Computed values

amorphous InGaZnO4 of low density (4.75 g/cm³), O atom (bonded to 2 In and 1 Zn; to 2 In and 2 Zn without the defect; 2.69 Å from the defect) at interstitial H (charge +1; as a hydroxyl; nearest metals Zn at 2.5 Å, Ga at 2.6 Å, Zn at 2.6 Å, In at 2.6 Å and In at 2.8 Å) by DFT-r2SCAN (remark: not checked against measurements; a learned potential made the glass; without the cell's charged background, about 0.2 eV higher per unit of positive charge; with the core hole its sign may differ) → initial-state contribution to the O 1s binding energy shift from the average over O atoms in the defect-free film -0.24 eV, ΔEB(O 1s, initial state) with respect to the same site in the defect-free cell -0.24 eV
bare TiN(100), imidazole adsorbed, 1.16 nm² cell by r2SCAN+rVV10 (remark: its electronic state is in doubt) → d(N_ads–Ti_surf), shortest 2.24 Å, Q_Bader(adsorbate) -0.01 e